When As on Pt's site at the top of the slip by 1/6[11-2] on (111) in Pt (Fm-3m) is calculated with r²SCAN (remark: not checked against measurements), the segregation energy (on the site nearest the fault plane, negative if bound) is -0.215 eV and the change in the fault energy per 1% of sites (estimated for a dilute random solution) is -16.1 mJ/m².
We ran RPBE on rescaled rev-vdW-DF2 geometries on the Nb_Ti defect 2.2 Å below the Ti(0001) surface (remark: the same calculation in rev-vdW-DF2 missed its lab check on pure metals; magnetic, but relaxed without spin; reference state: magnetic, but relaxed without spin) and found that its segregation energy (from the like site 4.5 Å deep, negative if this site is favored) is 0.01 eV.
When the Pd_Ni substitutional defect 0.7 Å beneath the Ni-terminated (100) surface of δ-Ni<sub>2</sub>Si (shortest axis b, longest axis c) is calculated with r2SCAN+rVV10 on rescaled rev-vdW-DF2 geometries (remark: the same calculation in rev-vdW-DF2 missed its lab check on pure metals), the segregation energy (from the like site 3.8 Å deep, negative if this site is favored) is -0.54 eV.
We ran HSE06 on r2SCAN geometries (VASP) on interstitial Li at the single Shockley stacking fault (3,1) on (0001) in SiC (P63mc) (4H polytype, Zhdanov numbers counted towards the Si face, charge +1) (remark: not checked against measurements; uncertain by about 0.005 eV from the potential step across the fault) and found that its segregation energy (on the lowest site near the fault's middle, negative if bound, from the side of the polar fault on which the guest's energy is lower) is 0.014 eV.